DFT results

| compound | space group | case | functional | remark | result |
|---|---|---|---|---|---|
| corundum (Al2O3) | - | Ga_Al-O_i, charge +1, spin 1/2, about C1 symmetry, nucleus: Al with 6 O at 1.76 to 1.96 Å, 1.77 Å from the atom with the most spin | PBEsol on HSE06 geometries | the isotropic part lacks core polarization | isotropic ²⁷Al HFCC -11.6 MHz; ²⁷Al anisotropic hyperfine constant b (A∥ = a + 2b) 1.52 MHz |
| ScAl intermetallic | Pm-3m, No. 221 | free-standing (110) slab, 1.19 nm thick,, 5-layer slab at 300 K, current in the [001] direction | r²SCAN | not checked against measurements | Sharvin conductance per unit width 6.22 G₀/nm; area-specific ballistic conductance G_bal/A 0.404 ×10¹⁵ S/m²; ratio of ballistic conductance per cross-sectional area to that of the bulk 1.06; ratio of electrical conductivity to that of the bulk for a common constant relaxation time 0.909 |
| aqueous-phase rupture of the Si–O linkage by the HF2⁻ ion in aluminum silicate modeled as the cluster SiF3-OAl(OH)2(H2O) | - | associative pathway, 3 additional explicit waters, etchant concentration 1 mol/L | PBE0-D3(BJ)/SMD//B3LYP-D4 | this method missed its lab check; includes the metal's uptake of water; the metal may hold too few waters; forms with a further bridge, which can be much lower, were left out | free energy of the pre-reaction complex with respect to the isolated reactants at 25 °C -20.9 kJ mol⁻¹; first transition-state free energy referenced to the reactants at infinite separation (silicon–fluorine bond formation, 25 °C) 1.6 kJ mol⁻¹; free energy of intermediate 1 (adduct) at 25 °C with respect to the separated reactants -31.6 kJ mol⁻¹; ΔG of the second intermediate vs. separated reactants (adduct, 25 °C) -24.2 kJ mol⁻¹; Gibbs free energy of the third transition state (Si–F bond formation with 2 H transfers) relative to the separated reactants at 25 °C 1.4 kJ mol⁻¹; Gibbs free energy of the third intermediate (adduct) relative to the separated reactants at 25 °C -45.6 kJ mol⁻¹ |
| amorphous indium-zinc oxide (1:5 In:Zn) | - | O atom (neighbours Zn at 1.89 Å (which has 4 O), Zn at 1.95 Å (4 O), Zn at 1.98 Å (4 O), Zn at 2.05 Å (4 O); 3.9 Å from the defect) at an O vacancy (charge +2; the missing O was bonded to 2 In and 2 Zn; nearest metals In at 2.2 Å, Zn at 2.2 Å, In at 2.4 Å, Zn at 2.5 Å and Zn at 3.2 Å) | r2SCAN with a full core hole | such values missed their lab check; a learned potential made the glass; the structure isn't a minimum in HSE06 | shift in the O K-edge absorption threshold with respect to the same atom without the defect 0.39 eV; shift of the intensity-weighted mean energy of the O K-edge absorption vs. the same atom with the defect absent -0.01 eV |
| the reaction SiCl4* → SiCl3* + Cl* on Si-terminated TaSi2(10-12) precovered with 17.7 Ta per nm² | - | 1.53 nm² cell | harmonic transition-state theory on optB88-vdW//rev-vdW-DF2 | the same calculation in rev-vdW-DF2 missed its lab check on clean surfaces' barriers; the surface itself rearranges; an adsorbed state may be short-lived; it may split as it lands; the layer has a lower arrangement that the search missed; the path may rise further; only an estimate, as no saddle converged; may be too fast, as any rise to the separated fragments isn't counted; further bonds break past the saddle | 200 °C forward rate constant, log10(k/s⁻¹) 12.4; 300 °C forward rate constant, log10(k/s⁻¹) 12.5; 400 °C forward rate constant, log10(k/s⁻¹) 12.6 |
| interstitial sulfur just below the silicon-terminated (112) surface of tetragonal WSi2 | - | most stable subsurface site within 2.15 Å of the surface, 1.2 S per nm² | rev-vdW-DF2 | metastable, as a structure with a displaced host atom lies over 1 eV lower | largest host-lattice atomic displacement u_max 1.08 Å; energy penalty for host lattice deformation 4.73 eV |
| β-Ga2O3 | - | Ca_Ga-Li_i, lowest-energy structure taken separately for each charge | DD-r2SCAN | not checked against measurements | relaxation volume ΔV_rel of the 0 charge state 18.2 Å3; rate of change of formation energy with (001) in-plane biaxial tensile strain at charge 0 -416 meV/%; ∂E_form/∂ε for [100] uniaxial loading with free lateral relaxation, tensile strain positive, charge 0 -164 meV/% |
| the aqueous cleavage of the Si-O bond of Si(NH2)3-OSiH3 (a cluster model of silicon oxynitride) by HF with H3PO4 | - | 3 further explicit waters, etchant at 1 mol/L, its parts already together, associative path | r2SCAN-D4/SMD//B3LYP-D4 | this method missed its lab check | free energy of the pre-reaction complex with respect to the isolated reactants at 25 °C -15.3 kJ mol⁻¹; Gibbs free energy difference ΔG at 25 °C of transition state 1 (Si-F formation accompanied by H transfer) with respect to the sum of the isolated reactants -10.3 kJ mol⁻¹; free energy of intermediate 1 (adduct) at 25 °C with respect to the separated reactants -68.3 kJ mol⁻¹; ΔG‡(TS2, H transfer) measured from the separated reactants at 25 °C -69.7 kJ mol⁻¹; ΔG of the second intermediate vs. separated reactants (adduct, 25 °C) -88.6 kJ mol⁻¹; Gibbs free energy of the third intermediate (adduct) relative to the separated reactants at 25 °C -68.8 kJ mol⁻¹ |
| bilayer of a-HfO2 on top of a-InGa3Zn2O8 | - | Hf atom (bonded to 6 O at 2.00 to 2.25 Å; 2.6 Å from the defect's centre; 0.1 Å into the amorphous HfO2 from the interface) at an O vacancy (charge +2; 2.0 Å into the amorphous HfO2 from the interface) in a stack | HSE06 ΔSCF | atoms' shifts narrowly missed their lab check; one small model of the interface; the frozen core made Hf's shifts 21% too large in test molecules | change in the same atom's Hf 4f binding energy on introducing the defect 0.80 eV |
| amorphous 1:1:2 indium-gallium-zinc oxide | - | O atom (neighbours Ga at 1.82 Å (which has 4 O), Ga at 1.91 Å (4 O), Zn at 1.99 Å (4 O); 3.55 Å from the defect) at interstitial H (charge -1; as H on metal; nearest metals Ga at 1.7 Å, In at 1.9 Å, Zn at 2.8 Å, Zn at 2.9 Å and Zn at 3.2 Å) | r²SCAN | such values missed their lab check; a learned potential made the glass; usually not the lowest form at this charge | ¹⁷O QCC (C_Q) 4.65 MHz; asymmetry parameter of the nuclear quadrupole interaction 0.55 |
| hydroxylated (-111) surface of monoclinic HfO2 (2.3 terminal OH/nm², 2.3 bridging OH/nm², 2.3 H2O/nm²) | - | surface Hf atom (bonded to 6 O, and to F of the adsorbate; 2.4 Å below the adsorbate-free surface's top heavy atom) beside reacted HF (split into F (on Hf) and H (on O)), surface coverage 0.76 nm⁻² | HSE06 ΔSCF on r2SCAN+rVV10 geometries | its lab check passed, but had no case like this; its calibration, in a metal, may not carry over; other products may be lower; less sure for a transition metal in a compound | Hf 4f7/2 core ionization energy (relative to the vacuum level of the surface with no adsorbate, calibrated using one experimental peak) 21.05 eV |
| gas-phase ligand exchange B(CH3)3 + Si(CH3)3(N(CH3)2) → B(CH3)2(N(CH3)2) + Si(CH3)4 | - | - | PBE0-D3(BJ)//ωB97X-D3(BJ) | not checked against measurements | enthalpy of the singlet transition state relative to the separated reactants at 298 K 135.5 kJ mol⁻¹ |
| TS for the homogeneous vapor-phase exchange of ligands that converts RuF5 and Al(C2H5)3 into Ru(C2H5)F4 and Al(C2H5)2F | - | quartet surface | ωB97X-D3(BJ) | spin-contaminated | absolute frequency of the imaginary mode 104 cm⁻¹; Hirshfeld group charge Q of the atoms originating from the first reactant -0.30 e; sum of atomic spin populations over the first reactant 3.97 |
| freestanding (111)-oriented cubic fluorite CeO2 (Fm-3m) film 6 cation layers thick | - | bare 1×2 supercell of 102 Å² with 1 Zr substituting for Ce, dopants in cation layer 2 from the surface | r2SCAN on r2SCAN+rVV10 geometries | the same calculation in r2SCAN+rVV10 missed its lab check | segregation energy from the film's middle (negative if favorable) -0.036 eV per Zr |
| a free-standing (001) film of 6 cation layers cut from polar orthorhombic (Pca21) HfO2 | - | polar axis c, 1×2 cell, with 2 × (OH⁻ added on the positive face and H⁺ added on the negative face), doped with 2 Lu for Hf and 1 O vacancy per 52 Å² cell, dopants in the outermost cation layer at the polarization's negative face | one-shot HSE06 on r2SCAN+rVV10 orbitals and geometries | the same calculation in r2SCAN+rVV10 missed its lab check; includes a rearrangement of a face with the dopants in the middle | segregation energy of lutetium relative to the middle of the film, negative if favourable -0.112 eV per Lu |
| tantalum aluminum carbide Ta2AlC | P63/mmc, No. 194 | interstitial Os diffusion | r²SCAN | - | local magnetic moment on Os in the transition state 0 μB; saddle-point relaxation volume 14.2 Å3; shortest Os–Al separation in the transition-state geometry 2.33 Å; shortest Os–Ta separation in the transition-state geometry 2.55 Å |